formula; symmetry; case; functional; remark; result
4H-SiC; -; C_i-P_C associate, C(h) site, total magnetization 0 μ_B (q = +3) and 1 μ_B (q = +2), metastable structure at q = +2; DD-r2SCAN; "it has rearranged away from the named sites; the pair isn't bound at some charges; such barriers missed their lab check, and real ones can be far lower"; "Marcus barrier for conduction-band electron capture by the +3 charge state 0.30 eV; hole capture barrier Eb (classical, CCD, initial charge state q = +2) 0.29 eV; Eb (Marcus), hole capture, q = +2 0.35 eV"
ordered Hf0.5Zr0.5O2; Pc; V_Zr-V_O associate, O site, 1 Hf + 2 Zr neighbours at a mean 2.11 Å, net moment 1 μB at charge -1 and 0 μB at charge -2; HSE06; "one charge is never the lowest (negative U); the carrier changes its orbital on the way; the host also self-traps holes; such barriers missed their lab check, and real ones can be far lower"; Eb (Marcus), hole capture, q = -2 0.00 eV
bixbyite In2O3; Ia-3; V_In-Ga_In associate, In sites with 6 O ligands, mean bond length 2.19 Å, and 6 O ligands, mean bond length 2.19 Å, net spin moment 1 μB when the charge is 0 and 0 μB when it is -1; r²SCAN; "a lower electronic state was found; the host also self-traps holes; such barriers missed their lab check, and real ones can be far lower"; Eb (Marcus), hole capture, q = -1 0.03 eV
β-Ga2O3; -; V_O-C_O associate, at O sites with 3 Ga neighbors (average 1.91 Å) and 4 Ga neighbors (average 2.01 Å), spin moment 1 μB in the -1 charge state and 0 μB in the -2 charge state, with the -2 charge state in a metastable structure; r²SCAN; "one charge is never the lowest (negative U); the host also self-traps holes; such barriers missed their lab check, and real ones can be far lower"; Eb (Marcus), hole capture, q = -2 1.18 eV
wurtzite GaN; P63mc; V_N-B_Ga associate, N↑ − N↓ equivalent to 1 μB at q = +2 and 0 μB at q = +1, higher-lying local minimum at q = +1; HISS; "one charge is never the lowest (negative U); such barriers missed their lab check, and real ones can be far lower"; "Marcus barrier for conduction-band electron capture by the +2 charge state 0.75 eV; hole capture barrier Eb (classical, CCD, initial charge state q = +1) 0.00 eV; Eb (Marcus), hole capture, q = +1 0.00 eV"
corundum (Al2O3); -; N_O, μ_tot(q = +2) = 1 μB, μ_tot(q = +1) = 0 μB; DD-r2SCAN; "the spin is unsure; such barriers missed their lab check, and real ones can be far lower"; Eb (Marcus), hole capture, q = +1 0.01 eV
diamond-cubic Ge; Fd-3m; V_Ge-B_Ge associate, μ_tot(q = 0) = 1 μB, μ_tot(q = -1) = 0 μB; HSE06; "the spin is unsure; the pair isn't bound at some charges; such barriers missed their lab check, and real ones can be far lower"; Eb (Marcus), hole capture, q = -1 0.00 eV
beta-Si3N4; -; O_i-O_i associate, N↑ − N↓ equivalent to 0 μB at q = 0 and 1 μB at q = -1, higher-lying local minimum at q = 0; HSE06; such barriers missed their lab check, and real ones can be far lower; "Marcus barrier for conduction-band electron capture by the 0 charge state 1.91 eV; Eb (Marcus), hole capture, q = -1 0.04 eV"
quartz (SiO2); P3221; C_Si-Al_Si associate, μ_tot(q = +1) = 2 μB, μ_tot(q = 0) = 1 μB; HISS; "the carrier changes its orbital on the way; such barriers missed their lab check, and real ones can be far lower"; Eb (Marcus), hole capture, q = 0 0.04 eV
diamond cubic Si; Fd-3m; Sb on Si's site next to Sb on Si's site, net spin 0 μB at charge +2 and 1 μB at charge +1; DD-r2SCAN; "the pair isn't bound at some charges; depends on the cell's size; such barriers missed their lab check, and real ones can be far lower"; Marcus barrier for conduction-band electron capture by the +2 charge state 1.54 eV
hexagonal La2O3; -; C_La, N↑ − N↓ equivalent to 1 μB at q = 0 and 0 μB at q = -1, higher-lying local minimum at q = 0; DD-r2SCAN; "it has rearranged away from the named sites; one charge is never the lowest (negative U); one vibration describes it poorly; the host also self-traps holes; such barriers missed their lab check, and real ones can be far lower"; Eb (Marcus), hole capture, q = -1 0.17 eV
monoclinic HfO2; -; V_O-N_O associate, at O sites with 4 Hf neighbors (average 2.20 Å) and 4 Hf neighbors (average 2.20 Å), spin moment 0 μB in the -1 charge state and 1 μB in the -2 charge state, with the -2 charge state in a metastable structure; HISS; "the pair isn't bound at some charges; from an extrapolated curve; such barriers missed their lab check, and real ones can be far lower"; Marcus barrier for conduction-band electron capture by the -1 charge state 0.12 eV
tetragonal SrTiO3; -; Ru_Ti, μ_tot(q = +1) = 3 μB, μ_tot(q = 0) = 2 μB; DD-r2SCAN; "the carrier changes its orbital on the way; depends on the cell's size; may include a distortion of the host itself; such barriers missed their lab check, and real ones can be far lower"; "Marcus barrier for conduction-band electron capture by the +1 charge state 0.14 eV; hole capture barrier Eb (classical, CCD, initial charge state q = 0) 0.51 eV; Eb (Marcus), hole capture, q = 0 0.45 eV"